LiCrGe2O6 (space group C2/c), (001) surface, 10.2 Å film by HSE06 => surface energy 1.2 J/m2